[r2SCAN] Co substituting for W at the coincidence interface of tetragonal WSi2(110) with Si-terminated 3C-SiC(111), one solute atom per 0.71 nm², matched at 4:9 surface cells, rotated by 0.2°, SiC strained by -1.7% and -2.5% (remark: this method missed its lab check; an idealized interface, with no sites tried inside the SiC; includes a transfer of charge that parted faces wouldn't have): Rice-Wang change in work of separation per solute atom, solute on the SiC fracture surface (negative if embrittling) = 1.81 eV, solute effect on work of separation, ΔW_sep per unit area, solute on the SiC cleavage surface = 0.41 J/m²
[PBEsol] Li segregant at the Σ3 (111)[1-10] STGB in bcc Mo, 0.69 nm² per solute atom (remark: only its sign in r2SCAN was checked against measurements): solute-induced change in the work of separation per solute atom in the Rice-Wang model, lowest-energy site on either fracture surface (negative = embrittling) = -1.62 eV